{"compound": "low-density a-InGaZnO4 model with ρ = 5.24 g·cm⁻³", "system": "O atom (neighbours Ga at 1.85 Å (which has 4 O), Ga at 2.12 Å (4 O), In at 2.17 Å (6 O), In at 2.30 Å (6 O); 2.81 Å from the defect) at an O vacancy holding one H (charge -1; as H on metal; the missing O was bonded to 2 Ga and 1 Zn; nearest metals Zn at 1.5 Å, Ga at 1.7 Å, Ga at 2.1 Å, In at 3.3 Å and In at 3.8 Å)", "method": "r2SCAN ΔSCF", "remark": "not checked against measurements; a learned potential made the glass; metals trap two of the electrons, and in HSE06 such forms are almost never as stable as charge +1; without the cell's charged background, about 0.2 eV higher per unit of positive charge", "O 1s binding energy relative to the average for oxygen in the defect-free film [eV]": -0.22}
{"compound": "Si(111), with one H on each top Si atom", "system": "O atom (in C2H5O2; bonded to H and C) of reacted acetic acid (turned into C2H5O2 (with H from the slab, on Si)), coverage 0.87 per nm²", "method": "HSE06 ΔSCF on r2SCAN+rVV10 geometries", "remark": "not checked against measurements; other products may be lower", "O 1s core-level shift with respect to the O atom bound to H and C in gaseous AcOH [eV]": -2.45}
{"compound": "a-In–Ga–Zn–O with cation ratio In:Ga:Zn = 3:1:2", "system": "O atom (neighbours Zn at 1.93 Å (which has 4 O), Zn at 2.11 Å (4 O), In at 2.18 Å (5 O), In at 2.33 Å (5 O); 2.49 Å from the defect) at an O vacancy (charge +2; the missing O was bonded to 1 In and 3 Zn; nearest metals Zn at 2.2 Å, In at 2.3 Å, Zn at 2.5 Å, Zn at 2.5 Å and Zn at 3.4 Å)", "method": "LAK ΔSCF on r2SCAN geometries", "remark": "not checked against measurements; a learned potential made the glass; without the cell's charged background, about 0.2 eV higher per unit of positive charge", "O 1s binding energy relative to the average for oxygen in the defect-free film [eV]": 0.21}
{"compound": "a-In–Ga–Zn–O with cation ratio In:Ga:Zn = 1:3:2", "system": "O atom (of those within 4 Å) whose 1s level changes most at an O vacancy (charge +2)", "method": "HSE06 ΔSCF on r2SCAN geometries", "remark": "not checked against measurements; a learned potential made the glass; without the cell's charged background, about 0.2 eV higher per unit of positive charge; some sites include a lasting rearrangement of the glass", "mean O 1s core-level binding-energy shift over 19 sites (relative to the O mean in the defect-free film) [eV]": 0.34, "Eb(O 1s, lowest of 19 sites) − Eb(O 1s, defect-free film mean) [eV]": -0.68, "O 1s core-level binding energy shift relative to the O average in the defect-free film (maximum over 19 sites) [eV]": 0.92, "average O 1s binding energy of the 5 sites bonded to 2 Ga and 1 Zn minus the average for O in the defect-free film [eV]": -0.03, "avg. ΔBE(O 1s) (3 sites bonded to 3 Ga, vs. mean O BE of the defect-free film) [eV]": 0.46, "average O 1s binding energy of the 3 sites bonded to 1 In and 2 Ga minus the average for O in the defect-free film [eV]": 0.56}
{"compound": "amorphous indium-zinc oxide (1:1 In:Zn)", "system": "O atom (neighbours In at 2.06 Å (which has 5 O), In at 2.14 Å (5 O), In at 2.19 Å (6 O); 3.16 Å from the defect) at an O vacancy (charge 0; the missing O was bonded to 3 In and 1 Zn; nearest metals In at 2.0 Å, In at 2.4 Å, Zn at 2.6 Å, In at 2.8 Å and Zn at 3.4 Å)", "method": "r2SCAN ΔSCF", "remark": "not checked against measurements; a learned potential made the glass", "O 1s binding energy relative to the average for oxygen in the defect-free film [eV]": -0.49}
{"compound": "hydroxylated monoclinic HfO2 (-111) facet with 2.3 terminal OH and 2.3 μ-OH groups per nm²", "system": "O atom (bonded to C, and to Hf of the surface; accepting an H bond from O) of intact adsorbed acetylacetone (enol), θ = 0.76 nm⁻²", "method": "HSE06 ΔSCF on r2SCAN+rVV10 geometries", "remark": "not checked against measurements; at best metastable, as a reacted form is lower; a bond of the surface opens", "O 1s binding energy minus that of O bonded to C in gaseous acetylacetone [eV]": -1.11}
{"compound": "amorphous Ga-Zn oxide (Ga:Zn = 5:1)", "system": "O atom (neighbours Ga at 1.81 Å (which has 4 O), Ga at 1.93 Å (5 O), Ga at 1.95 Å (5 O)), defect-free, quenched sample 2", "method": "HSE06 ΔSCF on r2SCAN geometries", "remark": "not checked against measurements; a learned potential made the glass", "O 1s binding energy relative to the average for oxygen in the defect-free film [eV]": -0.15}
{"compound": "amorphous indium-gallium oxide (1:1 In:Ga)", "system": "random atom, defects: none", "method": "r2SCAN ΔSCF", "remark": "not checked against measurements; a learned potential made the glass", "avg. ΔBE(O 1s) (3 sites bonded to 3 In, vs. mean O BE of the defect-free film) [eV]": -0.59, "average O 1s binding energy of the 5 sites bonded to 3 In and 1 Ga minus the average for O in the defect-free film [eV]": 0.19, "average O 1s binding energy of the 8 sites bonded to 1 In and 2 Ga minus the average for O in the defect-free film [eV]": 0.24}
{"compound": "amorphous indium-zinc oxide (2:1 In:Zn)", "system": "random atom, defects: none", "method": "LAK ΔSCF on r2SCAN geometries", "remark": "not checked against measurements; a learned potential made the glass", "O 1s core-level binding energy shift relative to the O average in the defect-free film (maximum over 16 sites) [eV]": 0.39, "1σ width of the O 1s core-level shift (CLS) distribution for 16 sites [eV]": 0.26, "average O 1s binding energy of the 3 sites bonded to 2 In and 2 Zn minus the average for O in the defect-free film [eV]": -0.16, "average O 1s binding energy of the 3 sites bonded to 3 In and 1 Zn minus the average for O in the defect-free film [eV]": 0.18, "avg. ΔBE(O 1s) (4 sites bonded to 4 In, vs. mean O BE of the defect-free film) [eV]": 0.16, "average O 1s binding energy of the 3 sites bonded to 1 In and 3 Zn minus the average for O in the defect-free film [eV]": -0.05}
{"compound": "a-In–Ga–Zn–O with cation ratio In:Ga:Zn = 3:1:1", "system": "O atom (neighbours Zn at 2.18 Å (which has 5 O), In at 2.18 Å (5 O), In at 2.19 Å (6 O), In at 2.41 Å (5 O); 3.36 Å from the defect) at an O vacancy holding one H (charge -1; as H on metal; the missing O was bonded to 3 In and 1 Ga; nearest metals Ga at 1.4 Å, In at 2.0 Å, In at 2.5 Å, In at 3.6 Å and Ga at 3.9 Å)", "method": "r2SCAN ΔSCF", "remark": "not checked against measurements; a learned potential made the glass; metals trap two of the electrons, and in HSE06 such forms are almost never as stable as charge +1; without the cell's charged background, about 0.2 eV higher per unit of positive charge", "O 1s binding energy relative to the average for oxygen in the defect-free film [eV]": -0.34}
{"compound": "a-In–Ga–Zn–O with cation ratio In:Ga:Zn = 1:1:2", "system": "O atom (neighbours Zn at 1.94 Å (which has 3 O), Zn at 1.96 Å (4 O), Zn at 2.11 Å (4 O), Zn at 2.26 Å (4 O); 2.72 Å from the defect) at an O vacancy (charge 0; the missing O was bonded to 1 In, 1 Ga and 2 Zn; nearest metals Ga at 1.7 Å, Zn at 1.7 Å, In at 1.8 Å, Zn at 2.3 Å and In at 3.4 Å)", "method": "r2SCAN ΔSCF", "remark": "not checked against measurements; a learned potential made the glass", "O 1s binding energy relative to the average for oxygen in the defect-free film [eV]": -0.18}
{"compound": "monoclinic HfO2(001)/amorphous SiO2 stack", "system": "O atom (bonded to 3 Hf at 2.02 to 2.09 Å; 2.9 Å from the defect's centre; 3.2 Å into the monoclinic HfO2 from the interface) at an O vacancy with added 2 H (charge -2; 1.2 Å into the monoclinic HfO2 from the interface) in a stack", "method": "PBEsol ΔSCF on HSE06 geometries", "remark": "atoms' shifts narrowly missed their lab check; one small model of the interface", "O 1s core-level shift (CLS) referenced to the mean binding energy within the m-HfO2 in the absence of the defect [eV]": -0.38, "initial-state part of the O 1s XPS chemical shift, measured from the mean line position within the monoclinic HfO2 with the defect absent [eV]": -0.33, "screening part of the O 1s XPS chemical shift, measured from the mean line position within the monoclinic HfO2 with the defect absent [eV]": -0.05}
{"compound": "wurtzite ZnO", "space_group": "P63mc", "system": "Ga on Zn's site next to Li on Zn's site, charge 0, atom: O with 1 Ga at 1.84 Å, 2 Zn at 1.98 Å and 1 Li at 2.06 Å, 1.8 Å from the defect", "method": "PBEsol ΔSCF on r2SCAN geometries", "remark": "such values missed their lab check", "ΔEB(O 1s) relative to the perfect crystal [eV]": 0.15}
{"compound": "a-In–Ga–Zn–O with cation ratio In:Ga:Zn = 2:1:2", "system": "O atom (neighbours In at 2.06 Å (which has 4 O), In at 2.09 Å (5 O), In at 2.25 Å (6 O), In at 2.54 Å (7 O); 2.5 Å from the defect) at an O vacancy holding one H (charge +1; as H on metal; the missing O was bonded to 3 In; nearest metals In at 2.1 Å, In at 2.1 Å, In at 2.6 Å, In at 3.3 Å and Zn at 3.5 Å)", "method": "r2SCAN ΔSCF", "remark": "not checked against measurements; a learned potential made the glass; without the cell's charged background, about 0.2 eV higher per unit of positive charge", "O 1s binding energy relative to the average for oxygen in the defect-free film [eV]": 0.39}
{"compound": "In2O3(001) (bixbyite, Ia-3) with an amorphous Al2O3 overlayer", "system": "O atom (bonded to 3 Al at 1.78 to 1.92 Å; 2.0 Å into the amorphous Al2O3 from the interface) in a stack", "method": "PBEsol ΔSCF on HSE06 geometries", "remark": "atoms' shifts narrowly missed their lab check; one small model of the interface; includes this model's interface dipole", "core-level O 1s binding-energy shift (relative to the mean line inside the bixbyite In2O3) [eV]": 0.87, "initial-state part of the O 1s shift (relative to the mean line inside the bixbyite In2O3) [eV]": -0.39, "final-state (screening) part of the O 1s shift (relative to the mean line inside the bixbyite In2O3) [eV]": 1.26}
{"compound": "monoclinic ZrO2", "space_group": "P21/c", "system": "vacancy of O next to a vacancy of O, charge 0, on the O site with 4 Zr at 2.15 to 2.27 Å, atom: O with 4 Zr at 2.13 to 2.34 Å, 2.5 Å from the defect", "method": "r2SCAN ΔSCF", "remark": "such values missed their lab check", "O 1s XPS chemical shift vs. the equivalent site in the defect-free crystal [eV]": 0.07, "O 1s core-level binding energy shift relative to the average over O sites in the perfect crystal [eV]": 0.29, "O 1s BE shift due to initial-state effects, relative to the same lattice site in the pristine bulk [eV]": 0.18, "ΔEB(O 1s) due to final-state effects (vs. the same site in the pristine host) [eV]": -0.11}